Calculations on Ba2CrNbSO5 (I4mm) with hybrid DFT (HSE06) (remark: not the ground state; doubtful: the cell and its end members may not have kept one structure) yield an enthalpy of mixing ΔH_mix from the Fm-3m end members Ba2CrNbO6 and Ba2CrNbS6 of 140.9 meV atom⁻¹.